Calculated properties

* ZrNi4Ga in F-43m, neutral Ga-site vacancy, calculated in a cell of 24 atoms: r2SCAN-L density of states N(E) averaged over approximately EF ± 0.4 eV 0.836 states/eV per atom
* Sr6PtNi in P-31c, Ir substituting for Pt, substituted fraction x = 1/4: r2SCAN+rVV10 density of states N(E) averaged over approximately EF ± 0.4 eV 0.618 states/eV per atom
* ordered Ba1.5Sr0.25Ca1.25Mg in C2/m: r2SCAN density of states N(E) averaged over approximately EF ± 0.4 eV 1.124 states/eV per atom, formation energy referenced to the Immm phases of Ba3Sr3Mg2 and Ba3Ca3Mg2 0.314 meV atom⁻¹
* Ta2Pd9Zn in P4/mmm, neutral Pd-on-Ta antisite, 24-atom cell: PBEsol density of states N(E) averaged over approximately EF ± 0.4 eV 0.657 states/eV per atom
* W2Cr2CN3 in P-6m2: MS0 density of states N(E) averaged over approximately EF ± 0.4 eV 0.543 states/eV per atom
* Sc6PAs5 in C2/m, Te substituting for As (site 3 of 3), substituted fraction x = 1/20: optPBE-vdW density of states N(E) averaged over approximately EF ± 0.4 eV 0.155 states/eV per atom
* Ag8As in I4/mmm, Au substituting for Ag (next to 10 Ag and 2 As), substituted fraction x = 1/24: r2SCAN+SOC density of states N(E) averaged over approximately EF ± 0.4 eV 0.291 states/eV per atom
* Hf3ZrC4 in P4/mmm, neutral Zr vacancy, 32-atom cell: r2SCAN+SOC density of states N(E) averaged over approximately EF ± 0.4 eV 0.224 states/eV per atom
* Sc4SnBiN2 in P-6m2: r2SCAN+D3(BJ) density of states N(E) averaged over approximately EF ± 0.4 eV 0.428 states/eV per atom
* ordered Sr0.5Ca0.5Cu2O3 in Pmm2: r2SCAN density of states N(E) averaged over approximately EF ± 0.4 eV 0.287 states/eV per atom
* Zr2Ag2InSn3 in Fmmm: HSE06 density of states N(E) averaged over approximately EF ± 0.4 eV 0.376 states/eV per atom, formation energy referenced to the P4/mmm phases of ZrAgIn2 and ZrAgSn2 -8.435 meV atom⁻¹
* SrMg6Ga2 in P4/mmm, Al substituting for Mg (site 1 of 3), 1 in 24: PBEsol density of states N(E) averaged over approximately EF ± 0.4 eV 0.398 states/eV per atom
* NiAl5 in I4/mcm, neutral Ni-site vacancy, calculated in a cell of 48 atoms: HSE06 density of states N(E) averaged over approximately EF ± 0.4 eV 0.254 states/eV per atom
* Sc5Sb4Bi in Immm: PBEsol density of states N(E) averaged over approximately EF ± 0.4 eV 0.216 states/eV per atom, shear modulus (VRH average) 36.35 GPa, Young's modulus (Voigt–Reuss–Hill average) 93.09 GPa, Poisson's ratio (Voigt–Reuss–Hill average) 0.281
* YPdGa2 in Cmcm: HSE03 density of states N(E) averaged over approximately EF ± 0.4 eV 0.359 states/eV per atom
* Bi2Te3-type In2Te3, Ti substituting for In, substituted fraction x = 1/14: r2SCAN+D3(BJ) density of states N(E) averaged over approximately EF ± 0.4 eV 0.270 states/eV per atom
* Rh3AuZn4 in Pmmm, Cd substituting for Au, substituted fraction x = 1/4: HSE06 density of states N(E) averaged over approximately EF ± 0.4 eV 0.219 states/eV per atom
* EuZn2Ga2 in P4/nmm: r2SCAN (remark: doubtful) density of states N(E) averaged over approximately EF ± 0.4 eV 1.337 states/eV per atom
* ScZrNi2 in Fm-3m, neutral Zr-on-Ni antisite, 32-atom cell: PBEsol density of states N(E) averaged over approximately EF ± 0.4 eV 0.980 states/eV per atom
* Ba5GaSi2 in I4/mcm, neutral native Si interstitial, calculated in a cell of 32 atoms: HSE06 density of states N(E) averaged over approximately EF ± 0.4 eV 0.600 states/eV per atom
* Ta2WGe3Si3 in C2: PBEsol density of states N(E) averaged over approximately EF ± 0.4 eV 0.306 states/eV per atom
* La2CuZn4Al3 in P-4m2, Cd substituting for Al (4-fold site), 6.67% Cd-doped: mBEEF density of states N(E) averaged over approximately EF ± 0.4 eV 0.451 states/eV per atom
* ZrB2 in P-3m1, Mo substituting for Zr, substituted fraction x = 1/18: r2SCAN density of states N(E) averaged over approximately EF ± 0.4 eV 0.149 states/eV per atom
* WTiSi3C5 in P3m1, N substituting for C (next to 1 Si and 3 Ti), substituted fraction x = 1/20: r2SCAN (remark: doubtful: the cells may differ in a second way, such as a distortion that only some of them made, so their differences needn't come from the stated change) density of states N(E) averaged over approximately EF ± 0.4 eV 0.281 states/eV per atom